Calculated properties

interstitial oxygen in amorphous gallium zinc oxide (Ga:Zn = 2:1) (site hosting a peroxide (O₂²⁻) unit at defect charge 0, one O lying 1.85 and 1.97 Å from two Ga atoms, the other 2.03 Å from Zn and 2.13 Å from Ga) was studied in r2SCAN (remark: a learned potential made the glass; not checked against measurements, and a related check on crystals missed; the RPA puts such levels lower in energy; one site in one model), where its (0/2−) level's depth below the conduction band minimum equals 1.25 eV. cyclo[CH(SiI2)CHCHCHCH] adsorbed on Si-terminated tetragonal MoSi2(112) was studied in RPBE//rev-vdW-DF2 (remark: the same calculation in rev-vdW-DF2 missed its lab check; the surface itself rearranges), where its ΔE$_f$ [HI(g)/SiH$_4$(g)/CH$_4$(g)/H$_2$(g) reference] equals 4.68 eV. near-interface V_Ge in a SiO$_2$/Si$_{0.75}$Ge$_{0.25}$(001) stack (Si$_{0.75}$Ge$_{0.25}$ strained to the Si lattice) (2.1 angstroms inside the Si$_{0.75}$Ge$_{0.25}$ from interface 1, at a site with 1 Ge and 3 Si bonds) was studied in r2SCAN (remark: one site in one model; the defect moves or rebonds away from this site; includes a wider rearrangement of the stack; not converged with the cell's size; the same calculation in HSE06 missed its lab check), where its U_eff (q = +1) equals 0.08 eV. wurtzite-structure Al$_{0.75}$Sc$_{0.25}$N with 6.25% cation-site occupancy by zirconium and 2.08% charge-compensating metal-site vacancies ((0001) film, -1% biaxial strain, one Al$_{32}$Sc$_{12}$Zr$_3$N$_{48}$ SQS) was studied in r2SCAN (remark: the same calculation in r2SCAN+rVV10 missed its lab check), where its in-plane optical dielectric constant (perpendicular to c) equals 5.01 and its ε$_∞$ parallel to c equals 5.27. Within TASK on r2SCAN geometries, InAs (space group F-43m) doped with 6.6×10²⁰ cm⁻³ Si occupying 3.7% of the As sublattice (regular array of uncharged dopant atoms, r2SCAN+rVV10-optimized cell of the undoped host, spin-orbit effects omitted) (remark: not checked against measurements) is found to have a free holes per dopant of 1. An O atom (bonded to 1 Si at 1.67 Å and 2 Hf at 2.11 to 2.28 Å; bonded to the added Si; 2.0 Å into the monoclinic HfO2(010) from the electrode's outer plane) at Si on Ti's site (0.4 Å outside the electrode's outer plane) in a stack of monoclinic HfO2(010) between TiN(001) electrodes with 3.7 more O per nm² was studied in LAK ΔSCF on r2SCAN geometries (remark: atoms' shifts narrowly missed their lab check; one small model of the interface; the oxide's binding energies are probably too high), where its binding energy of the oxygen 1s core level from the Fermi energy, calibrated using one experimental line equals 531.56 eV. the elementary step BF$_3$* + * → BF$_2$* + F* on Rh(111) was studied in rev-vdW-DF2 (remark: not checked against measurements), where its reaction energy for separately adsorbed reactants and products equals 0.94 eV. h-BN-like GaN with 4.17% B substitution on the cation sublattice, layers constrained to be planar (in-plane lattice fixed to that of wurtzite (0001) at +2% biaxial strain, one Ga$_{46}$B$_2$N$_{48}$ special quasirandom structure) was studied in r2SCAN+rVV10 (remark: not checked against measurements), where its energy difference from the wurtzite film, E − E$_{film}$(wurtzite) equals 456.8 meV per formula unit. Within ωB97M-V//r2SCAN+rVV10, the reaction C2H2N3* + H* → triazole at a full inhibitor layer of 1,2,4-triazole (bound by triazole + OH* → C2H2N3* + H2O; 4.2 per nm²) on OH-terminated amorphous HfO$_2$ (6.7 OH nm⁻²) (A = 1.19 nm² per cell) (remark: r2SCAN+rVV10 missed its lab check on layers' densities and losses; one patch of a glass that a learned potential made; other bonds change too) is found to have an activation barrier of 1.42 eV, a heat of reaction at the DFT energy level (ΔE), to adsorbed products of 0.40 eV, an energy change of reaction, with the gaseous product released from the surface of 2.17 eV and a by-product desorption energy of 1.77 eV. Within LDA, Mg-doped rocksalt GaN with 12.5% cation substitution and charge-compensating vacancies on 4.17% of the nitrogen sites (σ = 0, single SQS configuration, Ga$_{42}$Mg$_6$N$_{46}$) (remark: not checked against measurements) is found to have a lattice parameter a of 4.211 Å. SiGe (space group F-43m) doped with 8.7×10²⁰ cm⁻³ Sb occupying 3.7% of the Si sublattice (periodically doped ordered alloy, neutral impurities, r2SCAN cell parameters from before doping, excluding SOC) was studied in LAK on r2SCAN geometries (remark: not checked against measurements), where its electron–dopant scattering potential (rms matrix element × cell volume) for states 1.07 Å⁻¹ apart and 0.12 eV from the band edge equals 29 eV Å³. an isolated Cl⁰–Lu⁰ atom pair (head-on impact, CM-frame energies, lowest electronic state obtained) was studied in scalar-relativistic r2SCAN (remark: not checked against measurements), where its distance of closest approach at 1000 eV equals 0.581 Å and its distance of closest approach at 3000 eV equals 0.4121 Å.